Computed values

amorphous In-Zn oxide (In:Zn = 1:3), Zn atom (bonded to 4 O; to 5 O without the defect; 3.48 Å from the defect) at an O vacancy with one H 3.0 Å away (charge -1; as H on metal; the missing O was bonded to 1 In and 3 Zn; the metals nearest to the vacant site are Zn at 1.4 Å, Zn at 1.5 Å, In at 2.1 Å, Zn at 2.5 Å and Zn at 3.2 Å); HSE06 on r2SCAN geometries (remark: such values missed their lab check; a learned potential made the glass; it may ionize in a larger cell; metals trap two of the electrons, and in HSE06 such forms are almost never as stable as charge +1); ⁶⁷Zn quadrupole coupling constant (C_Q): 31.4 MHz
amorphous In-Zn mixed oxide with a molar In-to-Zn ratio of 1:5, Zn atom (bonded to 4 O at 1.95 to 2.01 Å), non-defective cell, melt-quench realization 4; HSE06 on r2SCAN geometries (remark: such values missed their lab check; a learned potential made the glass); ⁶⁷Zn quadrupole coupling constant (C_Q): 15.8 MHz
a-In–Ga–Zn–O with cation ratio In:Ga:Zn = 2:3:1, Zn atom (bonded to 5 O at 1.96 to 2.24 Å), non-defective cell, melt-quench realization 7; HSE06 on r2SCAN geometries (remark: such values missed their lab check; a learned potential made the glass); ⁶⁷Zn quadrupole coupling constant (C_Q): 31.2 MHz
amorphous Ga-Zn mixed oxide with a molar Ga-to-Zn ratio of 1:1, Zn atom (bonded to 5 O; 3.74 Å from the defect) at an O vacancy holding two H (charge 0; as two H on metals; the missing O was bonded to 2 Ga and 1 Zn; nearest metals Ga at 1.7 Å, Ga at 2.0 Å, Zn at 2.4 Å, Zn at 3.0 Å and Zn at 3.3 Å); LAK on r2SCAN geometries (remark: such values missed their lab check; a learned potential made the glass); ⁶⁷Zn quadrupole coupling constant (C_Q): -32.2 MHz
amorphous Ga-Zn mixed oxide with a molar Ga-to-Zn ratio of 2:1, Zn atom (bonded to 4 O at 1.90 to 2.02 Å), non-defective cell, melt-quench realization 4; HSE06 on r2SCAN geometries (remark: such values missed their lab check; a learned potential made the glass); ⁶⁷Zn quadrupole coupling constant (C_Q): 12.4 MHz
amorphous In-Zn mixed oxide with a molar In-to-Zn ratio of 1:2, Zn atom (bonded to 4 O at 1.90 to 1.99 Å) (the higher in coupling of 2 such), non-defective cell, melt-quench realization 5; r2SCAN (remark: such values missed their lab check; a learned potential made the glass); ⁶⁷Zn quadrupole coupling constant (C_Q): 13.9 MHz; electric field gradient asymmetry parameter: 0.45
amorphous In-Zn oxide (In:Zn = 2:1), Zn atom (bonded to 5 O; 3.31 Å from the defect) at an O vacancy holding one H (charge -1; as H on metal; the missing O was bonded to 3 In; nearest metals In at 1.7 Å, In at 2.3 Å, In at 2.5 Å, In at 3.0 Å and In at 3.0 Å); LAK on r2SCAN geometries (remark: such values missed their lab check; a learned potential made the glass; the structure isn't a minimum in HSE06; it may ionize in a larger cell; metals trap two of the electrons, and in HSE06 such forms are almost never as stable as charge +1); ⁶⁷Zn quadrupole coupling constant (C_Q): -19.6 MHz
non-crystalline InGaZnO4 formed by cooling at 3 kelvin per picosecond, Zn atom (bonded to 5 O; to 4 O without the defect; 3.92 Å from the defect) at an O vacancy holding one H (charge +1; as H on metal; the missing O was bonded to 1 In, 1 Ga and 1 Zn; nearest metals Zn at 1.8 Å, In at 2.0 Å, Ga at 2.5 Å, Ga at 3.3 Å and In at 3.7 Å); HSE06 on r2SCAN geometries (remark: such values missed their lab check; a learned potential made the glass; the sign means little, as η is near 1); ⁶⁷Zn quadrupole coupling constant (C_Q): -6.6 MHz
amorphous Ga-Zn mixed oxide with a molar Ga-to-Zn ratio of 1:2, Zn atom (with a share of the trapped electrons; neighbours O at 1.94, 2.02 and 2.20 Å; nearest metal Ga at 2.60 Å; 1.49 Å from the defect) at an O vacancy (charge 0; the missing O was bonded to 1 Ga and 3 Zn; nearest metals Zn at 1.5 Å, Ga at 1.7 Å, Zn at 2.2 Å, Zn at 2.2 Å and Zn at 3.3 Å); LAK on r2SCAN geometries (remark: such values missed their lab check; a learned potential made the glass); ⁶⁷Zn quadrupole coupling constant (C_Q): 22.5 MHz; electric field gradient asymmetry parameter: 0.59
amorphous In-Zn mixed oxide with a molar In-to-Zn ratio of 5:1, Zn atom (bonded to 4 O at 1.93 to 2.05 Å), non-defective cell, melt-quench realization 7; r2SCAN (remark: such values missed their lab check; a learned potential made the glass; the sign means little, as η is near 1); ⁶⁷Zn quadrupole coupling constant (C_Q): 23.2 MHz; electric field gradient asymmetry parameter: 0.95
amorphous In-Ga-Zn oxide (In:Ga:Zn = 1:3:6), Zn atom (bonded to 4 O; 3.34 Å from the defect) at an O vacancy with one H 3.6 Å away (charge -1; as H on metal; the missing O was bonded to 4 Zn; the metals nearest to the vacant site are Zn at 1.6 Å, In at 1.6 Å, Zn at 1.9 Å, Zn at 3.3 Å and Zn at 3.5 Å); HSE06 on r2SCAN geometries (remark: such values missed their lab check; a learned potential made the glass; metals trap two of the electrons, and in HSE06 such forms are almost never as stable as charge +1); ⁶⁷Zn quadrupole coupling constant (C_Q): 29.0 MHz
a-In–Ga–Zn–O with cation ratio In:Ga:Zn = 2:1:3, Zn atom (bonded to 4 O at 1.91 to 2.04 Å), non-defective cell, melt-quench realization 5; HSE06 on r2SCAN geometries (remark: such values missed their lab check; a learned potential made the glass); ⁶⁷Zn quadrupole coupling constant (C_Q): -20.7 MHz